First-principles data

NiTiO3 in P1 by r2SCAN+U -> Pugh's ratio B/G 2.22, longitudinal sound velocity 7.95 km s⁻¹, transverse wave speed c_T 4.21 km s⁻¹, v_m 4.71 km s⁻¹, Θ_D 648 K, κ_min 1.9 W/m-K